formula; symmetry; system; functional; substitution energy [eV]
Cs2Li2HfSe4; C222; Sr substituting for Cs, 1 in 8; DFT-PBEsol; 0.91